PBEsol predicts that the (2 -1 1) surface of cubic nickel monoaluminide (NiAl) [Pm-3m, no. 221] (unreconstructed, vicinal to Al-ended (100), third lowest-energy edge termination in PBEsol at midway chemical potentials, whose least coordinated atom is Al with 4 neighbours, with 1 more Al atom per period than the crystal and its terraces would have) (remark: not checked against measurements) has a γ_surf (chemical potentials midway between the pure elements' limits) of 2.89 J m⁻². r²SCAN ΔSCF on r²SCAN+rVV10 geometries predicts that a surface Co atom (bonded to 9 Co, and to Al of the adsorbate; level with the adsorbate-free surface's top heavy atom; one of 3 alike) beside reacted AlMe3 (split into CH3Al (on Co) and 2 × CH3 (on Co)) on clean Co(0001) surface (at a coverage of 1.19/nm²) (remark: its lab check passed, but had no case like this; other products may be lower; about the mean of a spin-split line) has a Co 2p3/2 binding energy shift relative to the substrate peak of -0.05 eV, a Co 2p3/2 BE shift from the substrate line (initial-state part only) of -0.08 eV and a final-state contribution to the Co 2p3/2 core-level shift relative to the substrate peak of 0.03 eV. r2SCAN predicts that V_O + 2 F near the a-Al2O3/a-SiO2 interface (z = 0.6 Å into amorphous Al2O3, with z = 0 at interface 1) (remark: one site in one model; not checked against measurements) has an Eb relative to 2 free F atoms (positive if bound), at fixed charge q = 0 of 10.92 eV, a binding energy of 2 F relative to free atoms (positive = bound), with the Fermi level at midgap of amorphous Al2O3 of 10.92 eV and a passivation energy gain relative to 2 free F atoms (positive = bound), for the Fermi level at EC in a-Al2O3 of 10.92 eV. ωB97X-D3(BJ) gives gaseous Ga(Me-amd)⁻ (doublet, rearranged, anion of: (N,N'-dimethylacetamidinato)gallium) (remark: the ion is at best metastable) a shortest d(Ga–N) of 2.025 Å.